hafnium (No. 194), stretched along [10-10], otherwise unconstrained / DFT (PBEsol) (remark: past the first instability in r2SCAN) / true tensile stress (at 7.5% tensile strain): 8.59 GPa / true tensile stress (at 10% tensile strain): 9.49 GPa / true tensile stress (at 12.5% tensile strain): 10.3 GPa / true tensile stress (at 15% tensile strain): 11.3 GPa / true tensile stress (at 17.5% tensile strain): 12.1 GPa / true tensile stress (at 20% tensile strain): 12.6 GPa
CdSe (F-43m), in tension along [110], other stresses relaxed / RPBE / true tensile stress (at 15% tensile strain): 4.55 GPa / true tensile stress (at 17.5% tensile strain): 4.92 GPa / true tensile stress (at 20% tensile strain): 5.20 GPa / true tensile stress (at 22.5% tensile strain): 5.39 GPa / true tensile stress (at 25% tensile strain): 5.51 GPa / true tensile stress (at 27.5% tensile strain): 5.58 GPa
InAs (F-43m), in tension along [211], other stresses relaxed / r2SCAN meta-GGA / true tensile stress (at 1% tensile strain): 0.77 GPa / true tensile stress (at 2.5% tensile strain): 1.93 GPa / true tensile stress (at 5% tensile strain): 3.80 GPa / true tensile stress (at 7.5% tensile strain): 5.56 GPa / true tensile stress (at 10% tensile strain): 7.14 GPa / true tensile stress (at 12.5% tensile strain): 8.49 GPa
ruthenium (No. 194), ordered alloy formed by replacing 1 out of every 16 Ru atoms with Ca, neutral Ru15Ca supercell, space group P-6m2, uniaxial tension along [0001], all other stress components relaxed / RPBE / true tensile stress (at 15% tensile strain): 25.1 GPa / true tensile stress (at 17.5% tensile strain): 25.0 GPa / true tensile stress (at 20% tensile strain): 24.4 GPa
boron phosphide (No. 216), stretched along [100], otherwise unconstrained / RPBE / true tensile stress (at 15% tensile strain): 42.1 GPa / true tensile stress (at 17.5% tensile strain): 47.6 GPa / true tensile stress (at 20% tensile strain): 52.4 GPa / true tensile stress (at 22.5% tensile strain): 56.6 GPa / true tensile stress (at 25% tensile strain): 60.0 GPa / true tensile stress (at 27.5% tensile strain): 62.5 GPa
scandium trialuminide (No. 221), L1_2 structure, at 2 GPa hydrostatic tension, uniaxial tension along [100], other stresses relaxed, stress and strain measured from the hydrostatically stretched state / r2SCAN meta-GGA (remark: past the first instability in r2SCAN) / true tensile stress (at 27.5% tensile strain): 17.4 GPa / true tensile stress (at 30% tensile strain): 17.4 GPa / true tensile stress (at 32.5% tensile strain): 17.1 GPa / true tensile stress (at 35% tensile strain): 16.7 GPa
molybdenum (No. 229), ordered alloy formed by replacing 1 out of every 16 Mo atoms with Zn, charge-neutral Mo15Zn cell with Pm-3m symmetry, uniaxial tensile loading along [100], all other stress components relaxed to zero / DFT (PBEsol) / true tensile stress (at 13.8% tensile strain): 23.9 GPa / true tensile stress (at 15% tensile strain): 23.0 GPa
zirconium nitride (No. 225), uniaxial tension along [111] superimposed on a constant hydrostatic pressure of 4 GPa, other stress components relaxed, stress and strain relative to the hydrostatic state / DFT (PBEsol) (remark: past the first instability in r2SCAN) / true tensile stress (at 22.5% tensile strain): 70.2 GPa / true tensile stress (at 25% tensile strain): 76.2 GPa / true tensile stress (at 27.5% tensile strain): 81.5 GPa / true tensile stress (at 30% tensile strain): 86.3 GPa / true tensile stress (at 32.5% tensile strain): 90.5 GPa / true tensile stress (at 35% tensile strain): 93.9 GPa
Ag3Sn (No. 59), Strukturbericht D0_a, b < c < a setting, stretched along [001] under uniaxial stress / DFT (PBEsol) (remark: past the first instability in r2SCAN) / true tensile stress (at 17.5% tensile strain): 5.60 GPa / true tensile stress (at 18.6% tensile strain): 5.64 GPa / true tensile stress (at 20% tensile strain): 5.61 GPa / true tensile stress (at 22.5% tensile strain): 5.51 GPa / true tensile stress (at 25% tensile strain): 5.51 GPa / true tensile stress (at 27.5% tensile strain): 5.49 GPa
magnesium aluminate (No. 227), spinel, [110] tension, all other stress components relaxed / r2SCAN meta-GGA / true tensile stress (at 15% tensile strain): 24.6 GPa
barium zirconate (No. 221), cubic perovskite structure, stretched along [111] with the remaining stresses relaxed to zero / r2SCAN meta-GGA (remark: past the first instability in r2SCAN) / true tensile stress (at 37.5% tensile strain): 51.0 GPa / true tensile stress (at 40% tensile strain): 52.4 GPa / true tensile stress (at 42.5% tensile strain): 53.6 GPa / true tensile stress (at 45% tensile strain): 54.5 GPa / true tensile stress (at 47.5% tensile strain): 55.2 GPa / true tensile stress (at 50% tensile strain): 55.5 GPa
cobalt aluminide (No. 221), stretched along [100], otherwise unconstrained / RPBE / true tensile stress (at 15% tensile strain): 13.6 GPa / true tensile stress (at 17.5% tensile strain): 14.5 GPa / true tensile stress (at 20% tensile strain): 15.6 GPa / true tensile stress (at 22.5% tensile strain): 17.0 GPa / true tensile stress (at 25% tensile strain): 18.6 GPa
aluminum nitride (No. 186), ordered alloy formed by replacing 1 out of every 8 Al atoms with Be, wurtzite phase, neutral Al7BeN8 cell with P3m1 symmetry, under uniaxial tensile stress in the [0001] direction / RPBE (remark: the cell distorts with no load, and only one orientation of that was followed) / true tensile stress (at 15% tensile strain): 28.1 GPa / true tensile stress (at 16.1% tensile strain): 28.4 GPa / true tensile stress (at 17.5% tensile strain): 27.9 GPa
CdTe (F-43m), in tension along [211], other stresses relaxed / RPBE / true tensile stress (at 15% tensile strain): 4.19 GPa / true tensile stress (at 15.7% tensile strain): 4.21 GPa / true tensile stress (at 16.2% tensile strain): 4.18 GPa / true tensile stress (at 16.9% tensile strain): 4.10 GPa / true tensile stress (at 17.5% tensile strain): 3.94 GPa
tantalum trialuminide (No. 139), D022 lattice held at a constant hydrostatic pressure of 8 GPa and strained in tension along [001], other stresses relaxed, stress and strain counted from the state at pressure / RPBE (remark: past the first instability in r2SCAN) / true tensile stress (at 32.5% tensile strain): 36.1 GPa
barium titanate (No. 99), tetragonal perovskite, [101] uniaxial tensile stress, remaining stresses relaxed to zero / DFT (PBEsol) (remark: in r2SCAN the structure is unstable, or nearly so, even before it's strained; past the peak, where the crystal may have given way) / true tensile stress (at 12.2% tensile strain): 7.18 GPa
Ti2AlN (No. 194), MAX phase, uniaxial tension along [10-10], all other stress components relaxed / r2SCAN meta-GGA / true tensile stress (at 1% tensile strain): 2.96 GPa / true tensile stress (at 2.5% tensile strain): 7.10 GPa / true tensile stress (at 5% tensile strain): 13.0 GPa / true tensile stress (at 7.5% tensile strain): 17.5 GPa / true tensile stress (at 10% tensile strain): 20.7 GPa / true tensile stress (at 12.5% tensile strain): 22.9 GPa
gallium oxide (No. 167), corundum prototype, [0001] tensile test, uniaxial stress state / r2SCAN meta-GGA (remark: past the first instability in r2SCAN) / true tensile stress (at 12.5% tensile strain): 36.9 GPa / true tensile stress (at 15% tensile strain): 43.0 GPa / true tensile stress (at 17.5% tensile strain): 48.2 GPa / true tensile stress (at 20% tensile strain): 49.3 GPa / true tensile stress (at 21.2% tensile strain): 49.2 GPa / true tensile stress (at 22.5% tensile strain): 44.9 GPa